Simulation summary

Compound, System, Method, Remark, "Log10 of the net rate per site in s⁻¹, ignoring competing reactions (150 °C)", "Log10 of the net rate per site in s⁻¹, ignoring competing reactions (250 °C)", "Log10 of the net rate per site in s⁻¹, ignoring competing reactions (350 °C)"
amorphous SiO2 with 4.1 OH per nm², "reaction O-[C3H9Si]* + Mo(NtBu)2(NMe2)2 → O-Mo(NtBu)2(NMe2)* + [C3H9Si]NMe2 (Mo(NtBu)2(NMe2)2 = bis(tert-butylimido)bis(dimethylamido)molybdenum) at a full inhibitor layer of (dimethylamino)trimethylsilane (bound by SiMe3(NMe2) + H* → SiC3H9* + C2H7N; 2.8 per nm²), less one molecule per cell,, 1.45 nm² cell, gas at 10 Pa", transition-state theory on optB88-vdW//r2SCAN+rVV10, not checked against measurements; an unconfirmed saddle; one patch of a glass that a learned potential made; the slab has a lower form; with estimated vibrations, -20.3, -17.3, -15.2